Calculated properties

Pb4MgTi2WO12 [I4/mmm]
functional: PET-MAD corrected by r2SCAN, by heating in classical dynamics
temperature of its mean structure's first change of symmetry in dynamics under a potential corrected by DFT: 188 K

AlPO4 [P31], temperature: 1200
functional: PET-MAD corrected by r2SCAN, by heating in classical dynamics
temperature of its mean structure's first change of symmetry in dynamics under a potential corrected by DFT: 188 K